Computed values

vacuum-separated ZrO2 (-111) slab containing 6 cation layers and constructed from the monoclinic structure (space group P21/c), 2 H2O on each face, 2 Al_Zr + 1 V_O per 44 Å² cell, dopants in the subsurface cation layer / PBEsol on r²SCAN+rVV10 geometries (remark: not checked against measurements) / solution energy (taking up corundum and giving off monoclinic ZrO2): 0.996 eV per Al